Formula & Space group & Theory & Result \\
\hline
Ca$_3$Mo$_2$Si$_3$O$_{12}$ & Ia$\bar{3}$d & r2SCAN+U & √⟨u²⟩ per Cartesian component for Ca at 0 K 0.047 Å; √⟨u²⟩ per Cartesian component for Mo at 0 K 0.031 Å; √⟨u²⟩ per Cartesian component for Si at 0 K 0.039 Å; √⟨u²⟩ per Cartesian component for O at 0 K 0.053 Å \\
marcasite FeTe$_2$ & - & DFT (r2SCAN) & Fe-projected mean phonon frequency 241 1/cm; Te-projected mean phonon frequency 144 1/cm \\